otherwise H-covered Si(111), band of the symmetric P-H stretch of PH2 bonded to Si (one mode per cell) at the reacting site after the step PH3(g) → PH2* + H* (at two neighbouring top atoms (bare Si and bare Si)), 1.2 nm² cell by PBEsol (remark: not checked against measurements; the product may have lower forms; rough, from few k-points) -> infrared intensity (per cell, summed over both in-plane directions) 13 km/mol
OH-terminated α-cristobalite SiO₂(101) with 4.9 single Si-OH groups per nm², band of the C-C stretch of CH bonded to two C and Hf (2 modes per cell) at the reacting site after the step O-H* + HfCp(NMe2)3 → O-Hf(C5H5)(NMe2)2* + HNMe2, 1.6 nm² per periodic cell by PBEsol (remark: not checked against measurements; the product may have lower forms) -> infrared intensity (per cell, field normal to the surface) 0.2 km/mol
a-Al₂O₃ terminated by OH at an areal density of 7.2 nm⁻², band of the bend of OH bonded to Al (one mode per cell) at the reacting site before the step O-H* + SiMe3(NMe2) → O-SiMe3* + HNMe2, 1.1 nm² per periodic cell by r²SCAN+rVV10 (remark: not checked against measurements; one small patch, and a learned potential made the glass) -> infrared intensity (per cell, field normal to the surface) 100 km/mol
(1̄11) facet of monoclinic ZrO₂ hydroxylated to 4.5 bridging OH sites per nm², band of the Si-O stretch of O bonded to Si and two Zr (mixed with the skeletal bend at Si bonded to three C and O; one mode per cell) at the reacting site after the step O-H* + SiMe3(NMe2) → O-SiMe3* + HNMe2, 1.3 nm² per periodic cell by r²SCAN+rVV10 (remark: not checked against measurements; the product may have lower forms) -> infrared intensity (per cell, field normal to the surface) 210 km/mol
Ge(100)-(2×1)-H phase with all dimers doubly occupied as H–Ge–Ge–H, band of the rock of CH2 bonded to C and N (mixed with the rock of CH3 bonded to C; rock of CH3 bonded to N; the higher in wavenumber of 2 such; 2 modes per cell) at the reacting site after the step Ge-H* + Hf(NEtMe)4 → Ge-Hf(NEtMe)3* + HNEtMe, 1.3 nm² per periodic cell by rev-vdW-DF2 (remark: not checked against measurements; the product may have lower forms) -> infrared intensity (per cell, field normal to the surface) 5.7 km/mol
bare Cu(111), band of the bend of CH bonded to two C (the 3rd highest in wavenumber of 8 such; 2 modes per cell) at the reacting site after the step aniline → NHPh* + H* (aniline dissociates at a bond to H), 0.9 nm² cell by PBEsol (remark: not checked against measurements; the product may have lower forms) -> infrared intensity (per cell, field normal to the surface) 0.5 km/mol
4H-SiC(0001), with one H on each top Si atom, band of the bend of SiH bonded to three C (10 modes per cell) at the reacting site before the step Si-H* + MoO2Cl2 → Si-MoO2Cl* + HCl, 1.0 nm² cell by PBEsol (remark: not checked against measurements; rough, from few k-points) -> infrared intensity (per cell, summed over both in-plane directions) 3300 km/mol
bare ruthenium (0001) substrate, band of the torsion of CH3 bonded to Ru and Si (2 modes per cell) at the reacting site before the step Cl* + SiMe3* → SiMe3Cl (earlier: SiMe3Cl dissociates at its bond to Cl), 1.0 nm² per periodic cell by r²SCAN+rVV10 (remark: not checked against measurements) -> infrared intensity (per cell, field normal to the surface) 7.2 km/mol
hydroxylated monoclinic HfO2(-111), with 2.3 terminal OH and 2.3 bridging OH per nm², band of the wag of CH2 bonded to C and S (mixed with the rock of CH3 bonded to C; one mode per cell) at the reacting site after the step OH* + EtSH → SEt* + H2O, 1.3 nm² cell by rev-vdW-DF2 (remark: not checked against measurements; the product may have lower forms) -> infrared intensity (per cell, field normal to the surface) 4.7 km/mol
β-Si3N4(0001) with 6.0 NH2 and 6.0 NH per nm², band of the rock of CH3 bonded to N (the highest in wavenumber of 3 such; 3 modes per cell) at the reacting site after the step N-H* + Hf(NMe2)4 → N-Hf(NMe2)3* + HNMe2, 1.5 nm² cell by PBEsol (remark: not checked against measurements; the product may have lower forms) -> infrared intensity (per cell, field normal to the surface) 13 km/mol
bare AlN(10-10), band of the antisymmetric C-H stretch of CH3 bonded to Si (the higher in wavenumber of 2 such; 2 modes per cell) at the reacting site after the step SiMe3(NMe2) → SiMe3* + NMe2*, 0.9 nm² per periodic cell by r²SCAN+rVV10 (remark: not checked against measurements; the product may have lower forms) -> infrared intensity (per cell, field normal to the surface) 0.1 km/mol
hydroxylated bixbyite Y2O3(111), with 3.1 bridging OH per nm², band of the O-H stretch of OH bonded to three Y (6 modes per cell), 1.9 nm² cell by rev-vdW-DF2 (remark: not checked against measurements) -> infrared intensity (per cell, field normal to the surface) 58 km/mol
clean GaN(10-10), band of the bend of OH bonded to Ga (one mode per cell) at the reacting site after the step H2O(g) → OH* + H* (at two bonded surface atoms (bare Ga and bare N)), 1.3 nm² per periodic cell by rev-vdW-DF2 (remark: not checked against measurements; the product may have lower forms) -> infrared intensity (per cell, field normal to the surface) 49 km/mol
Si0.5Ge0.5(100)-(2×1), with one H on each dimer atom, band of the bend of GeH bonded to Ge and two Si (mixed with the bend of GeH bonded to two Ge and Si; 4 modes per cell), 1.2 nm² cell by PBEsol (remark: not checked against measurements; one random arrangement of the alloy; rough, from few k-points) -> infrared intensity (per cell, summed over both in-plane directions) 1600 km/mol
hydroxylated bixbyite In2O3(111), with 3.4 bridging OH per nm², band of the bend of OH bonded to three In (the higher in wavenumber of 2 such; 3 modes per cell) at the reacting site before the step O-H* + HfCl4 → O-HfCl3* + HCl, 1.8 nm² cell by rev-vdW-DF2 (remark: not checked against measurements) -> infrared intensity (per cell, field normal to the surface) 0.4 km/mol